r2SCAN meta-GGA run on low-density a-InGaZnO4 (ρ = 5.53 g/cm³), O atom (bonded to 1 In, 1 Ga and 1 Zn; 3.19 Å from the defect) at an O vacancy holding one H (charge +1; as H on metal; the missing O was bonded to 1 Ga and 3 Zn; nearest metals Ga at 1.9 Å, Zn at 2.1 Å, Zn at 2.7 Å, Zn at 3.3 Å and Zn at 3.4 Å) (remark: such values missed their lab check; a learned potential made the glass) finished: ¹⁷O NMR quadrupolar coupling parameter C_Q = 5.07 MHz, η (EFG) = 0.52